Computed values

Compound & System & Functional & Remark & Result \\
\hline
isolated neutral Se–Bi diatomic system & lowest state found, referenced to the free atoms & scalar-relativistic Hartree-Fock & not checked against measurements & interaction energy (0.8 Å apart) 651.9 eV; interaction energy (0.9 Å apart) 403.4 eV; interaction energy (1 Å apart) 254.1 eV \\
isolated neutral Fe–In diatomic system & lowest state found, referenced to the free atoms & scalar-relativistic MP2 & not checked against measurements & interaction energy (2.2 Å apart) 0.375 eV; interaction energy (2.4 Å apart) -0.102 eV \\